Simulation summary

CuAu-I ordered InGaAs₂ (P-4m2) | r²SCAN+rVV10 | cell volume per atom: 25.2 Å³ per atom
CH on WS2 | r²SCAN+rVV10 | adhesion energy: 15.6 meV/Å² | vdW gap width: 2.71 Å | interfacial dipole shift: -0.0770 eV